First-principles data

rev-vdW-DF2 run on AlN(10-10), with one NH2 on each top Al and one H on each top N, band of the N-H stretch of hydrogen-bonded NH bonded to Al and Hf (one mode per cell) at the reacting site after the step N-H* + HfCl4 → N-HfCl3* + HCl, 0.9 nm² cell (remark: the product may have lower forms) finished: harmonic vibrational frequency = 3059 1/cm
r2SCAN on r2SCAN+rVV10 geometries run on bare (111)-oriented iridium surface, O atom (bonded to H and C, and to Ir of the surface; donating an H bond to O) of intact adsorbed hexafluoroacetylacetone (enol), adsorbed at an areal density of 0.98/nm² finished: initial-state Bader charge of O (no core hole) = -1.16 e, atoms-in-molecules (AIM) charge on O with the core vacancy present and its charge counted = -0.77 e, Bader electrons gained by the adsorbate upon core-hole creation (overestimates the charge transfer) = 0.66
r2SCAN+rVV10 run on OH-covered a-SiO2 with 4.1 OH nm⁻², reaction O-H* + (O)2WCl3* → (O)3WCl2* + HCl (later ligand exchange; following O-H* + WCl5 → O-WCl4* + HCl and then O-H* + O-WCl4* → (O)2WCl3* + HCl; the grafted W is bonded to two O of the surface), cell cross-section 1.45 nm² parallel to the surface (remark: one patch of a glass that a learned potential made) finished: ZPE correction to the barrier = -0.14 eV
HISS run on H interstitial at SiO2/4H-SiC interfaces on the two polar faces, 2.4 Å into the 4H-SiC from interface 2, the C face, (000-1), of 4H-SiC against SiO2, bonded to 1 C + 1 Si at charge +1, bonded to 1 C at charge -1 (remark: one site in one model; the same calculation in HSE06 missed its lab check) finished: effective Hubbard correlation energy U of the defect at charge 0 = 1.97 eV
r2SCAN+rVV10 run on perovskite SrTiO3 with 1 Ti replaced by Zr in a supercell of 4 formula units, (001) epitaxial film at a biaxial misfit strain of +3%, P1 phase (remark: not checked against measurements; for one orientation of the dopants; its symmetry isn't settled) finished: ECoN(Zr) = 5.9, maximum deviation of zirconium from its ideal crystallographic position = 0.11 Å, average Ti–ligand bond length = 1.934 Å, smallest nearest-neighbor distance around Ti = 1.847 Å, ECoN(Ti) = 5.1, maximum deviation of titanium from its ideal crystallographic position = 0.24 Å
PBE0-D3(BJ)//ωB97X-D3(BJ) run on dissociative ionization of gaseous W(CO)(NO) to W(NO)⁺ + CO + 2e⁻ by electron impact (remark: not checked against measurements; a ground state's spin is unsure) finished: thermochemical onset at 0 K = 9.84 eV
ωB97M-V//r2SCAN+rVV10 run on fluorine-terminated m-HfO2(-111) with a F surface density of 18.3 nm⁻², ligand transfer F* + B(CH3)3 → CH3* + BF(CH3)2, which hands CH3 to a top Hf atom (originally bonded to 5 F and 3 O), simulation cell with a 1.31 nm² cross-section parallel to the surface (remark: r2SCAN+rVV10 missed its lab check on barriers; the starting site has a lower form; the surface is metastable, as it has a lower form) finished: E(TS) − E(adsorbed state) = 1.30 eV, saddle-point energy relative to the separated reactants = 0.87 eV, reverse barrier from the adsorbed products = 0.28 eV, overall barrier including desorption (largest rise from any state to a later one) = 1.30 eV
ωB97M-V//ωB97X-D3(BJ) run on gaseous c-C3F6, name: hexafluorocyclopropane finished: F 2p contribution to the hole orbital after ionisation without geometry relaxation = 51 %, C 2p contribution to the hole orbital after ionisation without geometry relaxation = 37 %, C 2s contribution to the hole orbital after ionisation without geometry relaxation = 7 %, residual weight of the vertically ionized orbital after projecting out the occupied free-atom shells = 5 %, hole-orbital RMS radius (vertical ionisation) = 1.6 Å
transition-state theory on rev-vdW-DF2//r2SCAN+rVV10 (no better than guessing on published processes) run on bare Si(100), with buckled dimers (p(2×2)) versus methylated amorphous SiO2 (a model of SiOCH), with 2.8 Si-CH3 and 1.4 OH per nm², initial uptake of Ge2H6 with no inhibitor, at 10 Pa precursor (remark: this method missed its lab check on sticking probabilities; first steps on ideal surfaces, not a film's selectivity; one patch of a glass that a learned potential made; the slab may have a lower form; this approach missed its lab check on selectivity) finished: log10 uptake rate ratio (bare Si to SiOCH) at 400 °C = 14.7, log10 uptake rate ratio (bare Si to SiOCH) at 500 °C = 12.2
r2SCAN run on a-InGaZnO4 at a low density of 5.53 g/cm³, O atom (bonded to 1 Ga and 2 Zn; 3.54 Å from the defect) at an O vacancy holding one H (charge -1; as H on metal; the missing O was bonded to 1 In, 2 Ga and 1 Zn; nearest metals Ga at 1.8 Å, In at 2.5 Å, Ga at 2.5 Å, Zn at 2.7 Å and Zn at 2.9 Å) (remark: not checked against measurements; a learned potential made the glass; it may ionize in a larger cell; metals trap two of the electrons, and in HSE06 such forms are almost never as stable as charge +1; includes a lasting rearrangement of the glass; without the cell's charged background, about 0.2 eV higher per unit of positive charge; with the core hole its sign may differ) finished: initial-state O 1s binding energy relative to the average for oxygen in the defect-free film = -0.67 eV, initial-state O 1s core-level binding energy shift relative to the same atom in the defect-free structure = -0.49 eV
r2SCAN+rVV10 run on SiMe4 adsorbed on a free monolayer of h-BN, 0.74 intact molecules per nm² finished: E_def,surf = 0.00 eV, adsorbate distortion energy = 0.00 eV, interaction energy between the distorted adsorbate and distorted surface = -0.31 eV, nonlocal dispersion component of E_ads = -0.22 eV
rev-vdW-DF2 run on bare (0001)-oriented cobalt surface, ordered monolayer of the phosphonic acid C2H7O3P (R-PO(OH)2 → RPO3H* + ½ H2, R = ethyl), 3.17 molecules per square nanometre, with 1 in the computational cell (remark: not checked against measurements; uncertain by about 0.2 μB) finished: FM slab spin moment difference, coated minus uncoated = 0.0 μB per molecule